When the (0001) surface of Ti3Au2N2 in R-3m is calculated with r2SCAN (remark: on (0001), O next to Au, H to Au and Ti), the energy of H2O's fragments side by side in r2SCAN is 0.90 eV. We ran r2SCAN on the triclinic Tl$_{13}$Sb$_{5}$O$_{2}$(0 0 1) surface in P$\bar{1}$ (remark: on the second side of (001), nearest to O and Sb) and found that its energy of H2O's fragments side by side in r2SCAN is -0.28 eV. We ran r2SCAN on the (311) surface of FeNiB in Fmmm (remark: on (311), O next to Fe and Ni, H to B and Ni) and found that its energy of H2O's fragments side by side in r2SCAN is -0.90 eV. We ran r2SCAN on the rhombohedral Ta$_{3}$Al$_{2}$C$_{2}$(0001) surface in R$\bar{3}$m (remark: on (0001), next to Al) and found that its energy of H2O's fragments side by side in r2SCAN is -2.13 eV.